Computed values

Crystal & System & Method & Remark & Core-level Y 3d binding-energy shift (relative to the same site in the perfect crystal) [eV] & Core-level Y 3d binding-energy shift (relative to the mean over Y's sites in the perfect crystal) [eV] & Initial-state part of the Y 3d shift (relative to the same site in the perfect crystal) [eV] & Final-state (screening) part of the Y 3d shift (relative to the same site in the perfect crystal) [eV] \\
\hline
cubic yttrium oxide & N–Ge complex (N_O–Ge_Y), charge -2, on the Y site with 6 O at 2.28 Å, atom: Y with 5 O at 2.18 to 2.38 Å and 1 N at 2.36 Å, 2.4 Å from the defect & r²SCAN ΔSCF & such values missed their lab check, which had only other elements & -0.93 & -0.95 & -0.78 & -0.15 \\